DFT results

Formula & Space group & Functional & Remark & Cell volume per atom [Å³/atom] \\
\hline
ordered Al₀.₅In₀.₂₅Ga₀.₂₅Te₀.₃₇₅Se₀.₆₂₅ & Pm & MACE-MPA-0+D3(BJ) (machine-learned potential) & - & 28.0 \\
ordered In₀.₇₅Al₀.₂₅P₀.₇₅Sb₀.₂₅ & Aem2 & BLYP+D3(BJ) & - & 26.7 \\
Ru₂NiSi₆ & Immm & SevenNet-l3i5 (machine-learned potential) & doubtful: it relaxed to a cell whose proportions differ from the given one's by over 8% & 14.3 \\
Ta₂GeSe & Imm2 & WC & - & 17.5 \\